Computed values

Task: estimate the r2SCAN+rVV10 result for the neutral V(Fe) defect (site 1 of 5) in Fe7Co (Pmmm, no. 47) (32-atom cell) (remark: doubtful).
Answer: net spin moment of the cell 79.92 μB